First-principles data

| Formula | Space group | System | Method | Remark | Result | observed |
|---|---|---|---|---|---|---|
| tetragonal CdHg4S5 | No. 119 | neutral Cd interstitial (Cd_i), 30-atom cell, from the pure elements | r2SCAN meta-GGA | doubtful: it includes the strain energy of another functional's geometry | ΔEf 1.85 eV | - |
| rhombohedral SnSi4C5 | No. 160 | Bi dopant on a Si site (BiSi) (site 3 of 4), 1 in 16 | DFT (PBEsol) | doubtful | substitution energy 5.30 eV | - |
| CrMoCN | P-6m2 | neutral N interstitial, 32-atom cell | r2SCAN meta-GGA | - | average DOS within approximately ±0.4 eV of the Fermi level 0.446 states/eV per atom | - |
| InN | F-43m | (110) surface, 14.1 Å film | DFT (PBE) | - | EA 4.65 eV | InN (P63mc): electron affinity 5.8 eV |
| hexagonal CaCdGeP2 | No. 186 | Ag dopant on a Cd site (AgCd), 1 in 6 | r2SCAN meta-GGA | doubtful: it includes the strain energy of another functional's geometry | substitution energy 0.92 eV | - |
| rhombohedral GeSb2Se4 | No. 160 | 2D sheet, 1 layer | MACE-MPA-0 (machine-learned potential) | doubtful: it includes the strain energy of another functional's geometry | formation enthalpy -0.24 eV atom⁻¹ | - |
| bcc Ta | - | Mn on a lattice site (MnTa), 12.5% Mn | DFT-LDA | - | average DOS within approximately ±0.4 eV of the Fermi level 1.114 states/eV per atom | - |
| geversite (PtSb2) | - | Au dopant on a Pt site (AuPt), 1 in 8 | PET-OMat-S (machine-learned potential) | - | substitution energy 1.14 eV | - |
| hexagonal NbWSe4 | No. 187 | In dopant on a W site (InW), 1 in 4 | PBE+D3(BJ) | doubtful | average DOS within approximately ±0.4 eV of the Fermi level 0.654 states/eV per atom | - |
| orthorhombic TaNbP2(1 0 0) surface | No. 44 | 8.3 Å film | r2SCAN meta-GGA | - | work function φ 4.72 eV | - |
| orthorhombic InAlP2(1 0 0) surface | No. 31 | 8.0 Å film | r2SCAN meta-GGA | - | average nearest-neighbor distance 2.375 Å; slab thickness between the outermost nuclei 6.646 Å; shortest interatomic distance 2.299 Å | - |
| rhombohedral HfNbW2C3 | No. 160 | - | PET-OMat-S (machine-learned potential) | without LO-TO splitting | highest Γ-point phonon frequency 678 1/cm | - |
| cubic B4P3N | No. 215 | - | DFT (PBEsol) | - | effective mass of electrons 0.44 m₀ | - |
| orthorhombic WMoTe4 | No. 59 | 2D sheet, 2 layers | HSE06@PBE | - | calculated VBM–CBM gap 1.41 eV | - |
| orthorhombic Cu2WP2Cl2 | No. 42 | - | PBE+D3(BJ) | doubtful: the gap is so narrow that the bands may be inverted | directionally averaged hole effective mass (harmonic mean) 0.785 m₀ | - |
| monoclinic Sc2InAl3N6 | No. 8 | neutral vacancy on the N sublattice (VN) (next to 2 Al, 2 In and 2 Sc), 36-atom cell, from the pure elements | DFT-LDA | doubtful: it includes the strain energy of another functional's geometry | ΔEf 3.30 eV | - |
| WMoGe2Si2 | Cm | - | PET-OMat-S (machine-learned potential) | - | shear modulus (VRH average) 137.4 GPa; polycrystalline Young's modulus (Hill) 328.7 GPa | - |
| tetragonal TiAuAg2(1 1 0) surface | No. 123 | 4.8 Å film | DFT (PBEsol) | - | magnetization M 0.35 Bohr magnetons per atom | - |
| hexagonal Fe3Ge2(11-20) surface | No. 187 | 3.9 Å film | DFT-LDA | - | average DOS within approximately ±0.2 eV of the Fermi level 1.059 states/eV per atom; DOS spin polarization near EF -45.24 %; largest atomic spin magnetic moment 2.361 Bohr magnetons | - |
| trigonal Al3AsSb2(11-20) surface | No. 156 | 6.4 Å film | DFT (PBEsol) | - | EA 5.04 eV | - |
| rhombohedral TaTiSi2 | No. 166 | neutral vacancy on the Si sublattice (VSi), 28-atom cell | DFT (PBE) | - | average DOS within approximately ±0.4 eV of the Fermi level 0.481 states/eV per atom | - |
| trigonal SnGeSe4 | No. 164 | Ga dopant on a Sn site (GaSn), 1 in 4 | r²SCAN+rVV10 | doubtful: it includes the strain energy of another functional's geometry | substitution energy 0.61 eV | - |
| C40 TaSi2 | - | - | WC | - | average DOS within approximately ±0.4 eV of the Fermi level 0.303 states/eV per atom | - |
| rutile SnO2 | P42/mnm | neutral O vacancy, 24-atom cell | DFT (PBE) | - | average outward movement of the atoms coordinating the defect site -0.045 Å; largest displacement of a host atom 0.076 Å | - |
| tetragonal SnSiGe2 | No. 122 | As dopant on a Ge site (AsGe), 1 in 16 | SevenNet-l3i5 (machine-learned potential) | - | substitution energy 0.17 eV | - |
| stannite-type Cu2ZnGeS4 | - | neutral vacancy on the Ge sublattice (VGe), 32-atom cell, from the pure elements | r2SCAN meta-GGA | - | ΔEf 3.48 eV | - |
| ScCd3 | - | (0001) film, about 7 Å thick, with Hg for the outermost Cd | DFT (PBE) | doubtful | average DOS within approximately ±0.2 eV of the Fermi level 0.562 states/eV per atom | - |
| MnFeNi | P3m1 | (11-20) surface, 6.1 Å film | DFT-LDA | doubtful | calculated VBM–CBM gap 0.00 eV | - |
| trigonal CdAl2HfO6(11-20) surface | No. 164 | 6.8 Å film | MACE-MPA-0 (machine-learned potential) | - | surface energy per unit area 0.66 J/m² | - |
| trigonal Ga3AlN4(11-20) surface | No. 156 | 8.0 Å film | DFT (PBE) | - | calculated VBM–CBM gap 1.78 eV | Al0.25Ga0.75N (alloy, amorphous): optical gap 4.1 eV (film, from transmission cutoff near 300 nm, UV-visible transmission) |
| triclinic InGaAlAs3 | No. 1 | neutral antisite Al on the Ga sublattice (AlGa) (site 2 of 2), 24-atom cell, from the pure elements | DFT-LDA | doubtful: it includes the strain energy of another functional's geometry | ΔEf -0.37 eV | - |
| trigonal In2CS | No. 156 | Ti dopant on an In site (TiIn) (4-fold site), under +1% of biaxial strain in the (0001) plane (on the ordered crystal's own axes), 1 in 18 | r2SCAN meta-GGA | - | calculated largest eigenvalue gap in the neighborhood of the Fermi level 0.230 eV; calculated energy gap between occupied and unoccupied states 0.000 eV | - |